Simulation summary

## tetragonal AlFe14Si [P4/mmm]
r2SCAN meta-GGA results
G: 68.5 GPa
Young's modulus of elasticity: 181 GPa
Poisson's ratio σ: 0.32
D_calc: 7.41 g/cm³
bulk modulus of elasticity: 171 GPa
universal anisotropy index A^U: 2.0

## triclinic Sn2AuAg2 [P-1]
r2SCAN meta-GGA results
G: 16.1 GPa
Young's modulus of elasticity: 44.7 GPa
Poisson's ratio σ: 0.39
D_calc: 9.77 g/cm³
bulk modulus of elasticity: 64.6 GPa
universal anisotropy index A^U: 1.2